Compound & Space group & Method & Result \\
\hline
As2 Bi1 S4 & P1 & r²SCAN shifted to the HSE06 gap with spin–orbit coupling & refractive index at 589 nm in a direction 37° from the b axis 3.58; RI at 589 nm (vibration direction 13° from a) 3.96; RI at 589 nm (27° from the c axis) 3.99 \\
Au1 Pd5 Pt6 & Immm & r2SCAN & average Bader volume of Pd 13.9 Å^3; average Bader volume of Pt 16.3 Å^3; average Bader volume of Au 15.9 Å^3 \\
Pt4 U3 & R$\bar{3}$ & r2SCAN & mean net atomic charge of U from Bader analysis 1.63 e; mean net atomic charge of Pt from Bader analysis -1.22 e \\
As1 Ni3 Zn2 & R$\bar{3}$m & r2SCAN & shear elastic modulus 56.1 GPa; modulus of elasticity 150 GPa; Poisson's ratio (μ) 0.34; mass density 8.41 g cm⁻³; bulk modulus (K) 154 GPa; universal anisotropy 0.70 \\
C30H2F20O4Pt & P-1 & r²SCAN+rVV10 & cohesion energy calculated with SO coupling 5.47 eV per atom \\
C$_{30}$H$_{26}$Co$_{3}$O$_{16}$ & P$\bar{1}$ & r²SCAN+rVV10 & in-plane m$_{e}$* 16 m_0; electron DOS mass m$_{de}$ 8.2 m_0; effective conduction band density of states (300 K) 5.9e+20 cm⁻³; CB1–CB2 separation within the CBM spin channel 0.11 eV; separation between E$_{c}$↑ and E$_{c}$↓ 0.01 eV; m*$_{DOS}$,h 12 m_0 \\
Ge3 Ir4 Ti1 Y2 & P$\bar{4}$m2 & r2SCAN & principal component of the electric field gradient at the yttrium site 2.84 ×10²¹ V/m²; quadrupole asymmetry parameter for yttrium 0.10; principal component of the electric field gradient at the titanium site 0.67 ×10²¹ V/m²; quadrupole asymmetry parameter for titanium 0.00; size of the Ti NMR quadrupolar coupling C$_{Q}$ 4.01 MHz; highest nuclear quadrupole resonance frequency of titanium 0.858 MHz \\
Ce3 Cs4 Na1 Se8 & R$\bar{3}$m & r²SCAN+rVV10 & Ce–Se nearest-neighbor distance 2.89 angstrom; Na–Se nearest-neighbor distance 3.04 angstrom; Cs–Se nearest-neighbor distance 3.52 angstrom \\